Simulation summary

formula, system, method, remark, mixing energy relative to isostructural Hf2TiSnS8 and Zr2TiSnS8 sheets [meV/atom]
SnTiZrHfS8, 2D sheet, vdW-DF-C09, doubtful: it includes the strain energy of another functional's geometry, -1.074